First-principles data

formula, case, theory, remark, (0/-2) charge transition level above the VBM of 4H-SiC [eV]
near-interface Si_C defect in SiO2/4H-SiC(11-20), "on the 4H-SiC side, 0.5 Å from interface 1, site with 4 Si nearest neighbors", TASK, one site in one model; includes a wider rearrangement of the stack; involves a charge that breaks a bond of the interface's own; the same calculation in HSE06 missed its lab check, 2.30